CAM-B3LYP gives Co1 Cu1 F6 Rh1 [P312] (FM configuration) a magnetic moment of 0.3 μB per atom.
r2SCAN meta-GGA predicts that MgCd3SeTe3 [P3m1] (-1.2% biaxial strain in the (0001) plane) has an onset of strong absorption (10 per μm) of 2.842 eV, a reflectance at 589 nm of 23.04 %, a refractive index at 589 nm of 2.837, an extinction coefficient at 589 nm of 0.149, a refractive index at 193 nm of 1.741 and an extinction coefficient at 193 nm of 2.032.
HSE06 hybrid DFT predicts that ScAgCr2O8 [I-4m2] has a formation energy of -1.7 eV per atom.
HSE06+D3(BJ) gives CH7N7O4 [Pc] (under biaxial strain of +3.6% in the (001) plane) (remark: doubtful) an electron effective mass of 8.29 electron masses.
HSEsol+SOC gives Ca1 F1 S1 [C2/m] a calculated smallest direct gap of 3.735 eV, a shear modulus (Hill average) of 21.01 GPa, a Young's modulus (Hill average) of 55.69 GPa, a Poisson's ratio (Hill average) of 0.326, a longitudinal speed of sound in a polycrystal of 5.414 km/s and a transverse speed of sound in a polycrystal of 2.754 km/s.
DD-RSH-CAM+SOC gives I1 N3 O3 Ru1 [P63mc] (using the RuN3O3Br cell parameters) a calculated band gap of 2.9 eV.
AM05 gives Co2 Sb2 Zr1 [P-3m1] (under an applied pressure of 1.5 GPa) a density of states within about 0.2 eV of the Fermi level of 0.824 states/eV per atom.
PET-OMat-S (machine-learned potential) predicts that Al5 Co1 Ni1 Ru3 [P4mm] (under an applied pressure of 4 GPa) has a volume of 13 Å³ per atom.